First-principles data

AM05 gives Sb4 Se1 Te5 [Imm2, no. 44] an electronic density of states near the Fermi level (within about 0.2 eV) of 0.628 states/eV per atom.
DFT (r2SCAN) predicts that an Al1 In1 Se2(11-20) slab [R3m, no. 160] (5.6 Å film) has an ionisation energy of 5.2 eV.
DFT (r2SCAN) predicts that Sn substituting for Nb in TiNbCo6 [P-6m2] (1 in 6) has a unit-cell parameter a of 5.094 Å, a c-axis lattice parameter of 4.089 Å, a mean dopant–neighbour distance over the 12 closest atoms of 2.577 Å and a lattice volume change on a per-atom basis of 0.516 %.
HLE16 predicts that the (11-20) surface of CrAlF6 [R-3] (12.4 Å film) has a highest spin magnetic moment among all atomic sites of 3.115 Bohr magnetons.
DFT (r2SCAN) predicts that N1 Ti1 V1 [P2_1/c, no. 14] has a shortest interatomic distance of 1.995 Å.
r2SCAN+rVV10 predicts that a neutral Sn-on-Se antisite (site 3 of 8) in TiSn2PtSe8 [P1] (24-atom cell) has an electronic density of states near the Fermi level (within about 0.4 eV) of 0.307 states/eV per atom.
DFT (LDA) gives cubic Laves phase TaCr2 an electronic density of states near the Fermi level (within about 0.4 eV) of 1.092 states/eV per atom.
DFT (r2SCAN) gives Ba2SiS4 (barium orthothiosilicate) [P2_1/m, no. 11] an electron band mass of 0.94 mₑ.
r2SCAN+rVV10 gives Mo3 Nb1 S2 Se6 [P3m1, no. 156] a unit-cell parameter a of 3.313 Å and a c-axis lattice parameter of 25.66 Å.
DFT (r2SCAN) gives Mg substituting for In (Mg_In) in Al1 Ga4 In1 P6 [C2, no. 5] (1 in 4) a unit-cell parameter a of 5.529 Å, a lattice parameter b of 16.56 Å, a c-axis lattice parameter of 5.528 Å, a mean dopant–neighbour distance over the 4 closest atoms of 2.480 Å and a lattice volume change on a per-atom basis of -0.304 %.
DFT (PBEsol) gives Cd substituting for In (Cd_In) in Al1 In1 P2 [I-42d, no. 122] (1 in 8) a substitutional energy of 1.1 eV.
PET-OMAD-S (machine-learned potential) predicts that Ca2 La1 N2 [R-3m, no. 166] has an elastic stiffness c11 of 89.97 GPa, an elastic stiffness c12 of 33.04 GPa, an elastic stiffness c13 of 0.55 GPa, an elastic stiffness c33 of 0.44 GPa and an elastic stiffness c44 of 0.14 GPa.
DFT (r2SCAN) gives a neutral Rh-site vacancy (V_Rh) in Ga1 Rh2 Ta1 [P4/mmm, no. 123] (32-atom cell) an electronic density of states near the Fermi level (within about 0.4 eV) of 0.482 states/eV per atom.
DFT (PBEsol) gives Au1 Se3 Sr1 Y1 [P2_1/m, no. 11] (remark: doubtful: the gap is so narrow that the bands may be inverted) an electron band mass of 0.19 mₑ.
DFT (PBEsol) gives Ge15 Sn1 [Amm2, no. 38] a calculated electronic gap between occupied and empty levels of 0.000 eV.
DFT (PBEsol) gives Mn substituting for Ta (Mn_Ta) in D022 tantalum trialuminide (1 in 9) an electronic density of states near the Fermi level (within about 0.4 eV) of 0.212 states/eV per atom, a spin polarisation near the Fermi level of 5.16 %, a net spin magnetization integrated over the cell of 1.958 Bohr magnetons and a highest spin magnetic moment among all atomic sites of 2.136 Bohr magnetons.
DFT (PBEsol) predicts that Y5MoWS12 [C2] has a spin polarisation near the Fermi level of 17.24 % and a highest spin magnetic moment among all atomic sites of 0.403 Bohr magnetons.
DFT (LDA) gives a Ga1 Mg3(10-11) slab [R-3m, no. 166] (10.4 Å film) (remark: doubtful: the cells may differ in a second way, such as a distortion that only some of them made, so their differences needn't come from the stated change) a work function φ of 3.9 eV.
DFT (PBEsol) predicts that Cd4 Mg1 S6 Zn1 [P1, no. 1] has a volume per atom of 23 Å3/atom.
DFT (PBEsol) gives a Mg1 Pt1 Sc1(001) slab [Pnma, no. 62] (4.1 Å film) (remark: doubtful) an electronic density of states near the Fermi level (within about 0.2 eV) of 0.551 states/eV per atom.
PET-OMat-S (machine-learned potential) predicts that Al3 Ga1 Mn4 Nb4 Ni4 [P-43m, no. 215] has a shear modulus (VRH average) of 57.12 GPa, a Young's modulus (Voigt–Reuss–Hill average) of 155.3 GPa, a largest normal-mode wavenumber at the simulation cell's Brillouin-zone center of 328.7 cm^-1, a mixing energy relative to NbMnNiAl and NbMnNiGa in the F-43m structure of -0.720 meV/atom, a Poisson's ratio (Hill) of 0.359 and a polycrystalline longitudinal elastic wave velocity v_l of 5.885 km s⁻¹.
DFT (PBEsol) gives Li substituting for Mo (Li_Mo) in MoP2 (molybdenum diphosphide) [Cmc2_1, no. 36] (1 in 12) a substitutional energy of 2.3 eV.
DFT (r2SCAN) predicts that an O1 Zr3(11-20) slab [P6_322, no. 182] (5.6 Å film) has a work function φ of 3.1 eV.
HISS predicts that a Ga2 Ti1 Zr2(101) slab [P4/mbm, no. 127] (11.6 Å film) has an electronic density of states near the Fermi level (within about 0.2 eV) of 0.350 states/eV per atom, a spin polarisation near the Fermi level of 6.21 % and a highest spin magnetic moment among all atomic sites of 1.548 Bohr magnetons.
DFT (r2SCAN) predicts that the (110) surface of RuPtNi2Al2 [P4mm] (5.9 Å film) has an electronic density of states near the Fermi level (within about 0.2 eV) of 0.929 states/eV per atom.
hybrid DFT (HSE06) predicts that Sr substituting for Ca in 6R-CaSi2 [R-3m] (1 in 8) has an electronic density of states near the Fermi level (within about 0.4 eV) of 0.126 states/eV per atom.
hybrid DFT (HSE06) gives a Cu5 Pd7(100) slab [C2/m, no. 12] (7.2 Å film) (remark: doubtful: the cells may differ in a second way, such as a distortion that only some of them made, so their differences needn't come from the stated change) an electronic density of states near the Fermi level (within about 0.2 eV) of 0.331 states/eV per atom.
r2SCAN+D3(BJ) gives Bi5 S5 Sb1 Te4 [Cm, no. 8] an electron band mass of 0.19 mₑ.
EAM (force field) predicts that Co5PdNi6 [Cmmm] has a bulk modulus B of 175 GPa.
DFT (r2SCAN) gives Co substituting for Ni (Co_Ni) in NiTa2O6 (nickel tantalate) [P4_2/mnm, no. 136] (1 in 4) a unit-cell parameter a of 4.733 Å, a c-axis lattice parameter of 9.093 Å, a mean dopant–neighbour distance over the 6 closest atoms of 2.093 Å and a lattice volume change on a per-atom basis of 0.304 %.
DFT (r2SCAN) gives an Ag3 Al3 Co2(010) slab [Cm, no. 8] (7.2 Å film) an electronic density of states near the Fermi level (within about 0.2 eV) of 0.383 states/eV per atom, a spin polarisation near the Fermi level of -19.81 % and a highest spin magnetic moment among all atomic sites of 2.027 Bohr magnetons.
DFT (PBEsol) predicts that the (110) facet of Co2C (dicobalt carbide) [Pnnm, no. 58] (12.2 Å film) has a surface energy σ of 2.6 J m⁻².